Computed values

dissociation of adsorbed CH4 into CH3* and H* on Si-terminated NbSi2(10-12); RPBE//rev-vdW-DF2 (remark: not checked against measurements); reaction energy E_rxn, non-interacting separate adsorbates: -0.03 eV
otherwise hydrogen-covered silicon (110) surface, reaction Ge2H6(g) → GeH3* + GeH3* (dissociative adsorption; GeH3 goes to the Si atom and GeH3 to the Ge atom) at two bonded surface atoms (bare Si and bare Ge), periodic surface cell, 1.25 nm²; rev-vdW-DF2//r2SCAN+rVV10 (remark: not checked against measurements); reactant adsorption energy (negative if bound): -0.48 eV; reaction energy at the most stable site found, from separated reactants to product: -1.98 eV
amorphous InGaZn4O7 capped with amorphous HfO2, Zn atom (bonded to 4 O at 1.95 to 2.06 Å; 3.2 Å from the defect's centre; 1.8 Å into the amorphous InGaZn4O7 from the interface) at an O vacancy with added 2 H (charge +4; 1.2 Å into the amorphous InGaZn4O7 from the interface) in a stack; HSE06 ΔSCF (remark: atoms' shifts narrowly missed their lab check; one small model of the interface; includes a wider rearrangement of the stack; the passivant doesn't stay bonded at the defect); Zn 2p chemical shift relative to the same atom in the absence of the defect: 0.84 eV
Hg1 P1 Pd5 [P4/mmm], cell and coordinates from the r²SCAN meta-GGA; DFT-HSE06; specific Sharvin conductance, (001) plane: 0.527 ×10¹⁵ S/m²; specific Sharvin conductance, (100) plane: 0.479 ×10¹⁵ S/m²; specific Sharvin conductance, (110) plane: 0.520 ×10¹⁵ S/m²; specific Sharvin conductance, (101) plane: 0.513 ×10¹⁵ S/m²; specific Sharvin conductance, (111) plane: 0.524 ×10¹⁵ S/m²
acid dissociation [MoO2(C4H5O6)(OH)(H2O)] ⇌ [MoO2(C4H4O6)(OH)(H2O)]⁻ + H⁺ in water, ligand, in any protonation state: L-tartrate; PBE0-D3(BJ)/SMD//B3LYP-D4 with 12 explicit outer waters (remark: the same calculation in ωB97M-V/SMD missed its lab check; the method's mean absolute error on like measurements is 2.2 log units); acid dissociation exponent at 25 °C: 2.5
ethanethiol inhibitor adsorbed on uncovered Pt(111), molecular adsorption, coverage 0.94 nm⁻²; vdW-DF2; shortest bond from adsorbate S to surface Pt: 2.39 Å
Mo(110) with 3.6 Cl/nm² on the terrace, etch step *MoCl3 + *Cl → MoCl4(g) (the Mo is an adatom, and takes Cl from the terrace), 1.12 nm^2 surface supercell; r2SCAN+rVV10; transition-state Bader charge of the reacting Cl atom: -0.63 e
OH-terminated m-ZrO2(-111) (4.5 bridging OH nm⁻²), N atom (in C6H17N2OZr; bonded to 2 C and Zr, and to Zr of the surface) of the adsorbed product of the step O-Zr(NEtMe)3* + H2O → O-Zr(NEtMe)2(OH)* + HNEtMe (earlier: Zr(NEtMe)4 binds at O-H and loses NEtMe as HNEtMe), surface concentration Γ = 0.75 nm⁻²; r2SCAN on r2SCAN+rVV10 geometries (remark: the product may have lower forms); Bader charge on N in the ground state: -1.30 e; final-state Bader charge of N, including the core-hole charge: -1.22 e; change in adsorbate Bader electron population from the ground state to the core-hole state (overestimates electron transfer): 0.22
CH2CHCH2 on the Al/Ir-terminated (110) surface of IrAl; RPBE//rev-vdW-DF2 (remark: the same calculation in rev-vdW-DF2 missed its lab check); energy of formation from CH4(g) and H2(g): 3.01 eV
4H-SiC, O_i, 4H structure, charge state -2, orientationally averaged, electron-phonon scattering not included; PBEsol (partly with r2SCAN force constants) + T-matrix and Boltzmann transport (remark: the same calculation in r2SCAN missed its lab check on dopants that give free carriers; the defect's scattering is probably a little low); lattice contribution to the thermal conductivity at room temperature with 1 × 10¹⁷ defects per cm³: 425 W/m·K; lattice thermal conductivity at room temperature for a defect concentration of 1 × 10¹⁸ cm⁻³: 421 W/m·K; lattice thermal conductivity κ_l (300 K, 1e19 defects/cm³): 388 W/m·K; lattice heat conductivity for 1 × 10²⁰ defects per cubic centimetre at room temperature: 255 W/m·K; lattice thermal conductivity at room temperature for a defect concentration of 1 × 10²¹ cm⁻³: 105 W/m·K
CH2F2 on bare TiO2 anatase (101), molecular adsorption, coverage 0.86 nm⁻²; RPBE-D3//r2SCAN+rVV10 (remark: not checked against measurements); adsorption energy, negative when adsorption is favourable: -0.36 eV
free pair of neutral beryllium and lutetium atoms, lowest electronic state found, head-on collision, vs. center-of-mass energy; scalar-relativistic Hartree-Fock (remark: not checked against measurements); minimum approach distance at an energy of 1000 eV: 0.3813 Å; minimum approach distance at an energy of 3000 eV: 0.244 Å
N2O adsorbed on the bare (111) facet of Rh, coverage 1.01 per nm², reacted: split into N2 (on Rh) and O (on Rh), 1 N-O bond opened; rev-vdW-DF2 (remark: the same calculation in r2SCAN+rVV10 missed its lab check; other products may be lower); E_ads for reactive adsorption from the gas phase (negative if exothermic): -3.11 eV
oxygen vacancy in 1:3:6 amorphous In-Ga-Zn oxide (In:Ga:Zn cation ratio), site average, E_F at the conduction-band edge, referenced to ½O2; DFT-r2SCAN (remark: a learned potential made the glass; not checked against measurements; some of its traps are shallow in r2SCAN, and may ionise in a larger cell); E^f (q = 0): 3.81 eV
Al3 Sc1 [Pm-3m], Ag diffusion by exchange with a vacancy, Al-site substitutional–vacancy pair, vacancy also on the Al site; DFT-r2SCAN (remark: not checked against measurements; activation energies built on it missed their lab check); 3D migration barrier: 1.09 eV; highest saddle-point energy for solute jumps, relative to the most stable solute–vacancy pair: 1.05 eV
amorphous InGaZnO4 (cooled at 3 K/ps), O atom (bonded to 4 In; 3.39 Å from the defect) at an O vacancy (charge 0; the missing O was bonded to 1 In, 1 Ga and 1 Zn; nearest metals Ga at 1.5 Å, Zn at 1.8 Å, In at 1.8 Å, In at 3.4 Å and Zn at 3.4 Å); LAK on r2SCAN geometries (remark: such values missed their lab check; a learned potential made the glass; the sign means little, as η is near 1); ¹⁷O QCC (C_Q): 1.76 MHz
Ni on free-standing graphene with a quadruple vacancy formed by removing one C and its three nearest neighbours, adsorption site, 68-atom periodic sheet; r2SCAN+rVV10; work function Φ from the vacuum level on the atom's side: 4.53 eV
Cu2O(100) with a bridging OH density of 5.6 nm⁻², as a model of the native oxide on Cu, reaction O-H* + Ru(EtCp)(NC4H4) → O-Ru(EtCp)* + pyrrole (Ru(EtCp)(NC4H4) = (ethylcyclopentadienyl)(pyrrolyl)ruthenium), lateral cell area 1.43 nm², under 10 Pa of gas; transition-state theory on rev-vdW-DF2//r2SCAN+rVV10 (remark: this method missed its lab check on sticking probabilities; a higher saddle may lie on the way); Arrhenius activation energy of the reaction from the adsorbed state at 250 °C: 1.27 eV; lg(k/s⁻¹) for the reaction starting from the adsorbed state, 250 °C: 0.5; log k_b (base 10, backward reaction, s⁻¹) at 250 °C: 11.1; log10 of the probability of reaction per gas-surface collision at 250 °C: -9.2
amorphous In-Ga-Zn oxide (In:Ga:Zn = 1:1:2), Zn atom (bonded to 4 O at 1.96 to 2.03 Å), defect-free, quenched sample 5; r2SCAN with semicore states (remark: such values missed their lab check; a learned potential made the glass); zinc-67 quadrupolar coupling C_Q: 19.5 MHz
4-layer MoSe2 with mixed R- and H-type stacking (AbA BcB CbC BcB), stacking listed bottom to top, anions in uppercase; DFT (LDA) (remark: not checked against measurements); ΔV (electrostatic potential averaged over atomic sites, layer 2 − layer 1, counted from the bottom): -52.2 mV; ΔV (electrostatic potential averaged over atomic sites, layer 3 − layer 2, counted from the bottom): -2.5 mV; ΔV (electrostatic potential averaged over atomic sites, layer 4 − layer 3, counted from the bottom): -13.7 mV
a-Si3N4 with 4.3 NH2/nm² and 4.3 NH/nm², reaction N-H* + Ru(dmpd)2 → N-Ru(dmpd)* + Hdmpd (Ru(dmpd)2 = bis(2,4-dimethylpentadienyl)ruthenium), lateral cell area 1.16 nm², under 10 Pa of gas; transition-state theory on optB88-vdW//r2SCAN+rVV10 (remark: r2SCAN+rVV10 missed its lab check on sticking probabilities; its edge-sharing tetrahedra may be unusually reactive; one patch of a glass that a learned potential made; the slab has a lower form); Arrhenius activation energy of the reaction from the adsorbed state at 250 °C: 0.98 eV; lg(k/s⁻¹) for the reaction starting from the adsorbed state, 250 °C: 2.3; log k_b (base 10, backward reaction, s⁻¹) at 250 °C: 8.4; log10 of the probability of reaction per gas-surface collision at 250 °C: -8.1
B3 AlP, Ta_Al, neutral charge state, spin magnetic moment 2 μ_B; PBEsol (partly with r2SCAN force constants) + T-matrix and Boltzmann transport (remark: the same calculation in r2SCAN missed its lab check; leaves out scattering by the defect's spin or reorientation); defect concentration for a 10% reduction in lattice thermal conductivity at room temperature: 1.5e+18 per cm³; defect concentration for a 50% reduction in lattice thermal conductivity at room temperature: 4.9e+19 per cm³
a-SiO2 slab with 4.1 surface OH per nm², reaction [C11H19O2]* + Ru(EtCp)2 → EtCp* + [C11H19O2]Ru(EtCp)* (Ru(EtCp)2 = bis(ethylcyclopentadienyl)ruthenium) at a full inhibitor layer of 2,2,6,6-tetramethyl-3,5-heptanedione (enol) (bound by Hthd + OH* → C11H19O2* + H2O; 1.4 per nm²), less one molecule per cell,, lateral cell area 1.45 nm², under 10 Pa of gas; transition-state theory on optB88-vdW//r2SCAN+rVV10 (remark: not checked against measurements; from a constrained structure, not a true saddle; one patch of a glass that a learned potential made; the slab has a lower form; with estimated vibrations); lg(k/s⁻¹) for the reaction starting from the adsorbed state, 250 °C: -48.3
Nb on W's site beside a vacancy of Se in free-standing monolayer 2H-WSe2; DFT-HSE06 (remark: depends on the cell's size; such values missed their lab check); donor level (0/+) above E_v: -0.27 eV; donor level (0/+) below E_c: 2.34 eV; (+1/0) transition level referenced to vacuum: -5.74 eV